DFT results

* MoAlSi (Fdd2): r2SCAN imaginary part of the dielectric constant due to interband transitions at 3 eV 12, imaginary part of the dielectric constant due to interband transitions at 5 eV 20
* lead iridium sulfide (PbIr4S8) (C2): r2SCAN mean Pb Bader volume 25.3 Å³, mean Ir Bader volume 15.6 Å³, mean S Bader volume 18.5 Å³